Computed values

r2SCAN+rVV10 run on clean Ru(0001) surface, reaction Mo(NMe2)4 → Mo(NMe2)3* + NMe2* (Mo(NMe2)4 = tetrakis(dimethylamido)molybdenum), 1.01 nm² cell (remark: not checked against measurements) finished: reaction energy (from the separated reactants to the adsorbed products) = -5.26 eV